Computed values

crystal  space group  method  density-of-states mass of the electrons [mₑ]  electron mass in the lightest direction [mₑ]  electrons' distance to the next band at their edge [eV]  density-of-states mass of the holes [mₑ]  hole mass in the lightest direction [mₑ]  hole mass in the heaviest direction [mₑ]
Ge4HBr3·2H2O  P1  r²SCAN+rVV10  0.39  0.06  0.87  0.87  0.14  14.23